Simulation summary

compound  space group  case  theory  remark  result
KNaSrCaI6  R3  +1% uniaxial strain along [11-20]  HSEsol  -  theoretical smallest direct gap 4.884 eV
BC2V6  R-3, rhombohedral  +1% biaxial strain in the (0001) plane, other dimensions held  r2SCAN meta-GGA  -  mean distance to the nearest neighbour 2.043 Å; shortest distance from B to its first shell of neighbours 2.083 Å; longest distance from B to its first shell of neighbours 2.083 Å
MgZnInAl2  I4mm, tetragonal  -  HSE06 hybrid DFT  -  theoretical band gap 0.0 eV
SrCa4Ag5  P4/mmm, tetragonal  -  r2SCAN meta-GGA  -  formation energy -0.3 eV per atom
SrB2S4  R-3, rhombohedral  +3% biaxial strain in the (0001) plane  r2SCAN meta-GGA  doubtful  electron effective mass 1.43 electron masses
ytterbium oxychloride  R-3m, rhombohedral  -3% uniaxial strain along [11-20]  LAK  4f levels left out  theoretical band gap 5.3 eV
Ta2MoS4Se2  P-6m2, hexagonal  +3% biaxial strain in the (0001) plane, other dimensions held  r²SCAN+rVV10  -  reflectance at 589 nm 31.78 %; refractive index at 589 nm 3.500; extinction coefficient at 589 nm 0.520; refractive index at 193 nm 1.820; extinction coefficient at 193 nm 1.814
Mg3Cu2Pb2P4  P-3m1, trigonal  -  PET-OMat-S (machine-learned potential)  -  shear modulus (Hill average) 25.41 GPa; Young's modulus (Hill average) 65.59 GPa; elastic constant C11 117.4 GPa; elastic constant C12 56.07 GPa; elastic constant C13 25.35 GPa; elastic constant C33 61.00 GPa